Task: estimate the SOGGA result for Mg2ZnBe3As3H3 (R3) (remark: doubtful: the cell and its end members may not have kept one structure).
Answer: energy of mixing from MgBeAsH and ZnBeAsH in the P3m1 structure 13.49 meV/atom